r²SCAN gives Cu diffusing by the vacancy mechanism in rhodium aluminide (RhAl) (Pm-3m) (occupying the Al lattice site, associated with a missing Al atom) a Bader charge of Cu (in the lowest state) of 0.14 e, a magnetic moment of Cu (in the lowest state) of 0 μB, a relaxation volume (in the lowest state) of -7.6 Å³, a shortest Cu-Rh distance (in the lowest state) of 2.60 Å and a shortest Cu-Al distance (in the lowest state) of 2.92 Å.